cubic diamond (C), Mg_C, spin magnetic moments of 3 and 2 μB in charge states +1 and 0, respectively
functional: DFT-HSE06
remark: such values missed their lab check
relaxation energy in charge state +1, from the equilibrium geometry of charge state 0: 0.15 eV
Huang–Rhys factor on the q = +1 potential energy surface, starting from the q = 0 structure: 1.7
effective vibrational energy ħΩ of the charge +1 state along the +1/0 configuration coordinate: 87 meV
relaxation energy in charge state 0, from the equilibrium geometry of charge state +1: 0.15 eV
Huang–Rhys factor on the q = 0 potential energy surface, starting from the q = +1 structure: 1.6
effective vibrational energy ħΩ of the charge 0 state along the +1/0 configuration coordinate: 91 meV

α-cristobalite SiO2(101) with 4.9 single silanols per nm², reaction O-Y(MeCp)2* + O3 → O-Y(MeCp)(MeCpO3)* (oxidant's insertion; following O-H* + Y(MeCp)3 → O-Y(MeCp)2* + MeCpH; the grafted Y is bonded to one O and one OH of the surface), 1.63 nm² cell
functional: transition-state theory on r2SCAN+rVV10
remark: not checked against measurements; an electron probably moves on adsorption; its electronic state is in doubt; one determinant describes ozone poorly; the surface has already gained unpaired spins
log k (base 10, s⁻¹) referenced to the adsorbed state, T = 100 °C: 8.1
log k (base 10, s⁻¹) referenced to the adsorbed state, T = 200 °C: 8.8
log k (base 10, s⁻¹) referenced to the adsorbed state, T = 300 °C: 9.2
log k (base 10, s⁻¹) referenced to the adsorbed state, T = 400 °C: 9.5

carbon dangling bond (three silicon neighbors) with added hydrogen near the interface between SiO2 and the polar faces of 4H-SiC (model 4), distance from interface 2 0.9 Å, within 4H-SiC, (000-1) C-face in contact with SiO2
functional: HISS
remark: one site in one model; a lower structure may be missing; the same calculation in HSE06 missed its lab check
passivation energy (negative if exothermic) relative to molecular H2, for E_F at the 4H-SiC mid-gap: -2.18 eV

CHOH on Ru(0001) + 1.9 chd/nm² precoverage, 1.59 nm² cell, chd: 1,3-cyclohexadiene
functional: r2SCAN+rVV10//rev-vdW-DF2
remark: the same calculation in rev-vdW-DF2 missed its lab check on clean surfaces; an adsorbed state may be short-lived; the clean surface's cell may differ in width
adsorption energy difference from the bare surface (positive if weaker): 0.11 eV

dissociation of adsorbed Al(CH3)2Cl into Al(CH3)2* and Cl* on Al-terminated Al3Ti(110) bearing 3.6 CH3CH(CH3)O per nm², 1.4 nm² surface supercell
functional: rev-vdW-DF2
remark: this method missed its lab check on clean surfaces' barriers; the saddle has no imaginary mode on a rigid slab; the layer rearranges into a higher form than its reference, and a lower one may exist; it binds differently on the clean surface; the clean surface's value is doubtful
transition-state destabilisation relative to the clean surface, both energies referenced to the gas (positive = less stable): 0.66 eV

the reaction AlH(CH3)2* → Al(CH3)2* + H* on Al-terminated RuAl(100) precovered with 3.1 (Cp) per nm², 1.61 nm² cell
functional: optB88-vdW//rev-vdW-DF2
remark: the same calculation in rev-vdW-DF2 missed its lab check on clean surfaces' barriers; any barrier to entering the layer is left out
TS energy vs. gas-phase reactant: -0.10 eV

first transition state in the aqueous cleavage of the Zn-O bond of Zn(OH)(H2O)2-OSn(OH)3 (a cluster model of an oxide of In, Ga, Zn or Sn, such as IGZO or ITO) by HCl, 3 further explicit waters, etchant at 1 mol/L, its parts already together, a path on which the metal first binds the new group; at this point: Zn-Cl forms
functional: ωB97M-V/SMD//B3LYP-D4
Zn(central)–O(leaving) Wiberg index: 0.18

aqueous [Au(CH3N5)(OH)2(H2O)]⁺, square planar, singlet, ligand bound by 1 ring N, protonated at ring N; ligand, in any protonation state: 5-aminotetrazolate
functional: ωB97M-V/SMD//B3LYP-D4 with no outer waters
Au–N(ring) Wiberg bond index: 0.36
minimum Au–OH Wiberg bond order: 0.52
highest WBI among the Au–OH bonds: 0.57
Au–O(H2O) WBI: 0.27